Within r2SCAN meta-GGA, migration of the helium interstitial in trinickel aluminide (Pm-3m) (He surrounded by 1 Ni and 1 Al at the rate-determining saddle point for three-dimensional diffusion) (remark: run without spin, though r2SCAN would give the crystal moments) is found to have a shortest He-Ni distance of 1.63 Å, a shortest He-Al distance of 1.68 Å, a distance of He from the nearest ideal Al site of 1.24 Å and a length of He's hop of 3.20 Å. 2H-WS2 (P63/mmc) substitutionally doped with titanium to 7.7×10²⁰ cm⁻³ (4.17% of the tungsten sites) (layered bulk, neutral dopants in a periodic supercell, undoped r2SCAN+rVV10 lattice parameters, without SOC) was studied in HSE06 on r2SCAN+rVV10 geometries (remark: not checked against measurements; one dopant per cell can't show mixed charge states), where its number of free carriers per dopant in the host's bands equals 0.00. the non-polar Pbcn phase of Hf0.5Zr0.5O2 (polar-phase (101) in-plane lattice, ε∥ = +2%, this phase in its lowest-energy epitaxial orientation, single quasirandom Hf16Zr16O64 supercell) was studied in r2SCAN+rVV10 (remark: not checked against measurements), where its energy relative to the polar Pca21 film equals 67.0 meV per formula unit. Within PBEsol at r2SCAN's lattice, Si on Ga's site next to Zn on Ga's site in beta-Ga2O3 (C2/m) (charge +1, at a 4-fold site of Ga, C1 symmetry, local vibrational mode: the highest of 4, mainly a stretch of O-Si) (remark: its lab check passed, but had no case like this) is found to have a harmonic wavenumber of 898 cm-1.